Computed values

transition-state theory on ωB97M-V//r2SCAN+rVV10 run on amorphous HfO2 surface bearing 6.7 OH groups per nm², reaction Hf(NMe2)4 → HfC8H24N4(H)* (in which the surface's O-H bond parts, with what it took from the surface in brackets; Hf(NMe2)4 = tetrakis(dimethylamido)hafnium) at a full inhibitor layer of butanoic acid (bound by nPrCOOH + OH* → C4H7O2* + H2O; 5.0 per nm²), 1.19 nm² cell, gas at 10 Pa (remark: not checked against measurements; a higher saddle may lie on the way; a surface atom is drawn up, over an unknown barrier; an unconfirmed saddle; one patch of a glass that a learned potential made; with estimated vibrations) finished: log10 of the surface reaction rate constant relative to the adsorbed state, k in s⁻¹, T = 250 °C = -22.2
transition-state theory on optB88-vdW//r2SCAN+rVV10 run on bare Ru(0001) surface, reaction [C8H17S]* + Ru(EtCp)2 → EtCp* + [C8H17S]Ru(EtCp) (Ru(EtCp)2 = bis(ethylcyclopentadienyl)ruthenium) at a full inhibitor layer of 1-octanethiol (bound by OctSH → C8H17S* + ½ H2; 5.7 per nm²), less one molecule per cell,, 1.57 nm² cell, gas at 10 Pa (remark: not checked against measurements; a higher saddle may lie on the way; an inhibitor lifts off the surface, over an unknown barrier; from a constrained structure, not a true saddle; includes a rearrangement of the surface; the reference layer relaxed to a lower form; the top may be a constrained point on the way into the layer; with estimated vibrations) finished: log10 of the surface reaction rate constant relative to the adsorbed state, k in s⁻¹, T = 250 °C = -16.7
transition-state theory on rev-vdW-DF2//r2SCAN+rVV10 run on bare W(110) surface, reaction Ru(tmm)(CO)3 → Ru(tmm)(CO)2* + CO* (Ru(tmm)(CO)3 = tricarbonyl(trimethylenemethane)ruthenium) at a full inhibitor layer of butanal (bound by butanal → C4H7O* + ½ H2; 4.0 per nm²), less one molecule per cell,, 1.48 nm² cell, gas at 10 Pa (remark: not checked against measurements; from a constrained structure, not a true saddle; the inhibitors move aside, over an unknown barrier; the rate leaves out the wait in a deeper state, so may be far too fast; the top may be a constrained point on the way into the layer; the top may be too high; with estimated vibrations) finished: log10 of the surface reaction rate constant relative to the adsorbed state, k in s⁻¹, T = 250 °C = 0.7, log10 of the rate constant of the reverse reaction in s⁻¹ at 250 °C = -12.8, log10 of the reaction probability at 250 °C = -10.4
transition-state theory on HSE06-D3(BJ)//r2SCAN+rVV10 run on wurtzite CoO(0001) with 5.7 bridging OH per nm² (a model of cobalt's native oxide), reaction O-[C3H9Si]* + Ru(EtCp)2 → O-Ru(EtCp)* + [C3H9Si]EtCp (Ru(EtCp)2 = bis(ethylcyclopentadienyl)ruthenium) at a full inhibitor layer of (dimethylamino)trimethylsilane (bound by SiMe3(NMe2) + H* → SiC3H9* + C2H7N; 2.8 per nm²), 1.40 nm² cell, gas at 10 Pa (remark: not checked against measurements; from a constrained structure, not a true saddle; with estimated vibrations) finished: log10 of the surface reaction rate constant relative to the adsorbed state, k in s⁻¹, T = 250 °C = -50.2
transition-state theory on rev-vdW-DF2//r2SCAN+rVV10 run on bare (100) face of TiN, reaction [C2H5S2]* + MoCl5 → Cl* + [C2H5S2]MoCl4* at a full inhibitor layer of 1,2-ethanedithiol (bound by ethanedithiol → C2H5S2* + ½ H2; 3.4 per nm²), 1.78 nm² cell, gas at 10 Pa (remark: not checked against measurements; its electronic state is in doubt; the adsorbed precursor is ionized, so this holds only at about one per cell; the reference layer relaxed to a lower form; with estimated vibrations) finished: log10 of the surface reaction rate constant relative to the adsorbed state, k in s⁻¹, T = 400 °C = 5.0
transition-state theory on optB88-vdW//r2SCAN+rVV10 run on amorphous Al2O3 with 7.2 OH per nm², reaction MoCl5 → MoCl4* + Cl* at a full inhibitor layer of benzoic acid (bound by PhCOOH + OH* → C7H5O2* + H2O; 4.5 per nm²), less one molecule per cell,, 1.11 nm² cell, gas at 10 Pa (remark: not checked against measurements; from a constrained structure, not a true saddle; one patch of a glass that a learned potential made; the slab has a lower form; with estimated vibrations) finished: log10 of the surface reaction rate constant relative to the adsorbed state, k in s⁻¹, T = 400 °C = 1.3
transition-state theory on optB88-vdW//r2SCAN+rVV10 run on a-Si2N2O (NH2: 1.7 nm⁻², OH: 3.4 nm⁻², NH: 3.4 nm⁻²), reaction N-H* + Ru(PhEt)(Et-chd) → N-Ru(Et-chd)(PhEt·H)* (Ru(PhEt)(Et-chd) = (1-ethyl-1,4-cyclohexadiene)(ethylbenzene)ruthenium), 1.18 nm² cell, gas at 10 Pa (remark: r2SCAN+rVV10 missed its lab check on sticking probabilities; a lower path may exist; crowded by its periodic images; its edge-sharing tetrahedra may be unusually reactive; one patch of a glass that a learned potential made; the slab has a lower form; with estimated vibrations) finished: log10 of the surface reaction rate constant relative to the adsorbed state, k in s⁻¹, T = 250 °C = -6.2
transition-state theory on HSE06-D3(BJ)//r2SCAN+rVV10 run on germanium (100) surface, 2×1 dimer reconstruction, with one hydrogen atom on each dimer atom, reaction Ru(EtCp)2 → Ru(EtCp)* + EtCp* (with further changes of bonds; Ru(EtCp)2 = bis(ethylcyclopentadienyl)ruthenium), 1.28 nm² cell, gas at 10 Pa (remark: r2SCAN+rVV10 missed its lab check on sticking probabilities; a lower path may exist; other bonds change too; with estimated vibrations) finished: log10 of the surface reaction rate constant relative to the adsorbed state, k in s⁻¹, T = 250 °C = -18.9